First-principles data

DFT-r2SCAN run on Cd2HgBeTe4 (Cm, no. 8) finished: energy of formation = -0.40 eV per atom
WC run on Zr3PtNiCuAl3 (P-6) (remark: doubtful: it includes the strain energy of another functional's geometry) finished: energy of formation = -0.74 eV per atom
DFT-HSE06 run on TaTiIr10 (Pmmm, no. 47) (remark: doubtful: it includes the strain energy of another functional's geometry) finished: energy of formation = -0.54 eV per atom
TM run on PbSn2HgSe4 (Imma, no. 74), Imma atomic arrangement with 46% mixed pairs (remark: doubtful: it includes the strain energy of another functional's geometry) finished: energy of formation = -0.37 eV per atom
r2SCAN-L run on NbInF3 (Pm-3m, no. 221) finished: energy of formation = -1.81 eV per atom
WC run on Zr2CrHf2Mn (Cmcm, no. 63) (remark: doubtful: it includes the strain energy of another functional's geometry) finished: energy of formation = 0.06 eV per atom
PET-OMat-S+D3(BJ) (machine-learned potential) run on Cu2Al2SSe3 (P1, no. 1) finished: energy of formation = -0.64 eV per atom
MS-B86bl run on Cs2LiRhF6 (P-3m1, no. 164) finished: energy of formation = -2.32 eV per atom
DFT-PBEsol run on SrCoHgGa2 (P4/mmm, no. 123) finished: energy of formation = -0.32 eV per atom
AM05 run on Na2AgBiS4 (P-42c), P-4 order with 67% unlike pairs (remark: doubtful: it includes the strain energy of another functional's geometry) finished: energy of formation = -0.36 eV per atom
DFT-PBEsol run on MgHf2B6 (P6/mmm, no. 191) finished: energy of formation = -0.75 eV per atom
DFT-HSE06 run on Sc4Pd3Zn (P4/mmm, no. 123) (remark: doubtful: it includes the strain energy of another functional's geometry) finished: energy of formation = -0.89 eV per atom
DFT-r2SCAN run on Pd2Au2Sn (P3m1, no. 156) finished: energy of formation = -0.21 eV per atom
DFT-r2SCAN run on CsCl3 (R-3m) finished: energy of formation = -1.19 eV per atom
DFT (LDA) run on C4H6 (C2/m) finished: energy of formation = 0.09 eV per atom
GAM run on CuAlS2 (copper aluminium disulphide) (R3m, no. 160) (remark: doubtful: it includes the strain energy of another functional's geometry) finished: energy of formation = -0.30 eV per atom
DFT (LDA) run on Sc4AgNi2Zn (R-3m, no. 166) (remark: doubtful: it includes the strain energy of another functional's geometry) finished: energy of formation = -0.36 eV per atom
DFT-PBEsol run on WCu2Zn (P4/mmm, no. 123) finished: energy of formation = 0.11 eV per atom
DFT (LDA) run on MoCoGaC (P-6m2) (remark: doubtful: it includes the strain energy of another functional's geometry) finished: energy of formation = -0.14 eV per atom
MACE-MPA-0 (machine-learned potential) run on ErSb2O4Cl (P4/mmm) finished: energy of formation = -2.20 eV per atom
r2SCAN+rVV10 run on LiZrPdGa (P-43m) (remark: doubtful: it includes the strain energy of another functional's geometry) finished: energy of formation = -0.54 eV per atom
SCAN run on K2NaHfOF5 (I4mm, no. 107) (remark: doubtful: it includes the strain energy of another functional's geometry) finished: energy of formation = -3.42 eV per atom
WC run on MgAg6Al (P4/mmm, no. 123) finished: energy of formation = -0.13 eV per atom
WC run on alpha-iron disilicide finished: energy of formation = -0.46 eV per atom [lab value: formation enthalpy = -77.8 kJ/mol (tetragonal)]
DFT-PBEsol run on Sr2Co2CuO5 (Amm2, no. 38) (remark: doubtful) finished: energy of formation = -1.62 eV per atom
DFT-PBEsol run on In4TeS3 (P21, no. 4) (remark: doubtful: it relaxed to a cell whose proportions differ from the given one's by over 8%) finished: energy of formation = -0.45 eV per atom
r2SCAN+SOC run on Au3Cu2 (R-3m, no. 166) (remark: doubtful: it includes the strain energy of another functional's geometry) finished: energy of formation = 0.00 eV per atom
DFT-PBEsol run on TiFeN (P4/nmm, no. 129) finished: energy of formation = -1.20 eV per atom
r2SCAN+SOC run on Nb3Ga2 (P4/mbm, no. 127) (remark: doubtful: it includes the strain energy of another functional's geometry) finished: energy of formation = -0.45 eV per atom
DFT-PBEsol run on SnSe (Pm-3m) finished: energy of formation = -0.24 eV per atom [lab value: SnSe (Pnma): formation enthalpy = -88.6 kJ/mol]
PBEsol+D3 run on Ga2AlB2As5 (Imm2, no. 44) (remark: doubtful: it includes the strain energy of another functional's geometry) finished: energy of formation = -0.09 eV per atom
DFT-r2SCAN run on Lu2Pt3Pd3 (Pmmm, no. 47) finished: energy of formation = -1.03 eV per atom